{"compound": "MgPb3Se2Te2", "space_group": "R3m, rhombohedral", "system": "biaxial ε_∥ = -3%, (10-10) plane", "method": "PBEsol", "mean electron mass [m_e]": 0.19}